DFT results

Task: estimate the HSE06-D3(BJ)//r²SCAN+rVV10 result for the reaction Si3H8(g) + H* → Si2H5* + SiH4(g) (exchange with a surface group; the molecule's Si atom gives one of its own H atoms to the leaving group, and takes the surface's) at a surface Si atom at a step's edge on hydrogen-terminated Si(001)-2×1 surface with SB steps in the non-rebonded configuration (4.73 nm² surface cell) (remark: not checked against measurements).
Answer: E_ads before reaction (negative = bound) -0.56 eV, E_rxn (separated products vs. separated reactants) -0.39 eV, ΔE_rxn from the separated reactants to the adsorbed products, prior to desorption -0.63 eV and desorption energy of the volatile product 0.25 eV

Task: estimate the rev-vdW-DF2//r²SCAN+rVV10 result for the ligand transfer O* + SOCl2 → O-SOCl* + Cl*, which hands Cl to a top Hf atom (originally bonded to 6 O) on bare monoclinic HfO2(-111) (1.31 nm² cell) (remark: not checked against measurements).
Answer: E_ads before reaction (negative = bound) -1.03 eV

Task: estimate the HSE06-D3(BJ)//r²SCAN+rVV10 result for the reaction SiH4(g) + H* → SiH3* + H2(g) (exchange with a surface group; the molecule's Si atom gives one of its own H atoms to the leaving group, and takes the surface's) at a surface Si atom on H-covered Si₀.₅Ge₀.₅(001)-(2×1) under −2.0% epitaxial strain, commensurate with Si (2.36 nm² surface cell) (remark: not checked against measurements; one random arrangement of the alloy).
Answer: E_ads before reaction (negative = bound) -0.31 eV, E_rxn (separated products vs. separated reactants) -0.29 eV, ΔE_rxn from the separated reactants to the adsorbed products, prior to desorption -0.35 eV and desorption energy of the volatile product 0.06 eV

Task: estimate the HSE06-D3(BJ)//r²SCAN+rVV10 result for the etch step (*O)SiF3 + H2O(g) → *OH + SiF3(OH)(g) (H2O breaking the last Si-O back bond; once the site has reacted with 1 HF) on a-SiO₂, surface OH number density = 4.1 per nm² (four-coordinate silicon site, initial bond distances 1.56, 1.57 and 1.57 Å to fluorine and 1.59 Å to oxygen, 1.45 nm² cell) (remark: not checked against measurements; one patch of a glass that a learned potential made; one site of one small amorphous model; the surface is metastable, as it has a lower form).
Answer: E_ads before reaction (negative = bound) -0.78 eV, reaction energy at infinite separation of both reactants and products 0.32 eV, best-site net reaction energy including product desorption, relative to the separated reactants 0.21 eV, ΔE_rxn (separated reactants → adsorbed products, before desorption) -0.64 eV and energy to desorb the gaseous product 0.97 eV